Calculated properties

crystal, space group, case, functional, remark, result
bixbyite In2O3, Ia-3, "Ag on In's site, on the In site with 6 O neighbours at a mean 2.18 Å, net spin 0 μB at charge +2 and 1 μB at charge +1", HISS, a lower electronic state was found; such values missed their lab check, emission FWHM at 0 K for electron capture in charge state +2 0.50 eV
HfSiO4, I41/amd, "(La(Hf)–Si(Hf)) defect complex, charge -2, spin 1/2, about C1 symmetry", PBEsol on HSE06 geometries, -, total spin population on the Hf atoms 0.01 electrons; total spin population on the La atoms 0.00 electrons; total spin population on the O atoms 0.38 electrons; total spin population on the Si atoms 0.60 electrons
(0001)-oriented β-Si3N4 with 6.0 NH2 and 6.0 NH surface species per nm², -, "band of the twist of NH2 bonded to Hf and Si (mixed with the rock of NH2 bonded to Hf and Si; the lower in wavenumber of 2 such; one mode per cell) at the reacting site after the step N-H* + N-Hf(NH2)3* → (N)2Hf(NH2)2* + NH3 (earlier: HfCl4 binds at N-H and loses Cl as HCl, then NH3 replaces the grafted group's Cl with NH2, releasing HCl (three times)), 1.5 nm² cell", r2SCAN+rVV10, not checked against measurements; the product may have lower forms, surface-normal component of the infrared intensity per cell 67 km/mol
Zn at the Σ9 (114)[1-10] symmetric tilt boundary in face-centred cubic Rh, -, 0.82 solute atoms per nm², PBEsol, the same calculation in r2SCAN missed its lab check, "minimum segregation energy over all sites, relative to the most stable bulk Rh site (negative if bound) -0.28 eV"